Calculated properties

* orthorhombic MgAg [Pnma]: r²SCAN D(EF) 0.31 per eV per atom
* hexagonal Pd6In2Bi [P-62m]: r²SCAN Im ε_inter at ħω = 0.5 eV 60, Im ε_inter at ħω = 0.75 eV 61, Im ε_inter at ħω = 1 eV 36, Im ε_inter at ħω = 1.25 eV 21, Im ε_inter at ħω = 1.5 eV 18, Im ε_inter at ħω = 2 eV 18
* monoclinic YbP5O14 [C2/c]: r²SCAN oxygen 2p occupation number per atom 4.9, mean energy of the filled oxygen 2p states measured from the valence band edge -3.26 eV
* orthorhombic BaEuMgTe3 [Cmcm]: r2SCAN+rVV10 V/N 35.4 Å³ per atom
* monoclinic Gd2AlGe6 [C2/m]: r²SCAN shear modulus μ 45.0 GPa, elastic modulus 114 GPa, Poisson coefficient 0.26, density ρ 7.01 g/cm3, B 80.5 GPa, universal anisotropic index 0.50
* Rb3K(O2)3 [C2/c]: r²SCAN net magnetic moment μ 0.20 μB per atom
* triclinic C16H11BrN2O3 [P-1]: HSE calculated energy band gap 2.85 eV
* tetragonal Ra3InS4Cl [I4/mcm]: r2SCAN+rVV10 convex hull distance ΔE_hull 0.0 meV/atom, E_coh per atom 4.44 eV/atom, density ρ 5.93 g/cm3, formation energy with SOC -2.074 eV/atom